Simulation summary

Within HSE06 on r²SCAN geometries, an O atom (bonded to 1 In, 2 Ga and 1 Zn; 2.71 Å from the defect) at an O vacancy holding one H (charge +1; as H on metal; the missing O was bonded to 2 In, 1 Ga and 1 Zn; nearest metals In at 2.0 Å, Zn at 2.2 Å, In at 2.8 Å, Ga at 3.3 Å and Ga at 3.5 Å) in amorphous InGaZnO4 (cooled at 270 K/ps) (remark: such values missed their lab check; a learned potential made the glass; includes a lasting rearrangement of the glass) is found to have a ¹⁷O QCC (C_Q) of 1.49 MHz.